First-principles data

PtZn3 in Pm-3m
functional: HSE12s
density of states within about 0.4 eV of the Fermi level: 0.230 states/eV per atom

Ba2SrFeSn2O9 in P3m1
functional: MS-PBEl
density of states within about 0.4 eV of the Fermi level: 0.091 states/eV per atom
spin polarisation near the Fermi level: 96.62 %
largest spin moment on one atom: 3.423 μB

MoSi2-type PdTi2, Pt-on-Ti substitution, 1 of 18 replaced
functional: GAM
remark: doubtful: it includes the strain energy of another functional's geometry
substitution energy: -0.1 eV

TiAl3-type Pd3In in I4/mmm, Lu substituting for Pd (site 1 of 2), 6.67% Lu
functional: MS-PBEl
density of states within about 0.4 eV of the Fermi level: 0.391 states/eV per atom

CuNiRu2 in P2/m, neutral Ni on the Cu site, simulation box of 32 atoms
functional: DFT (PBEsol)
density of states within about 0.4 eV of the Fermi level: 1.279 states/eV per atom

Al5CoNi2Ru2 in P4/mmm, neutral Ni vacancy, simulation box of 40 atoms
functional: DFT (PBEsol)
remark: doubtful
net spin moment of the cell: 1.598 μB

SnTe3 in P4/nmm, (100) surface, 8.8 Å film
functional: hybrid DFT (HSE06)
remark: doubtful: it includes the strain energy of another functional's geometry
surface energy: 0.2 J/m2

HfN4O2Zr3 in Amm2
functional: DFT (r2SCAN)
calculated band gap: 2.1 eV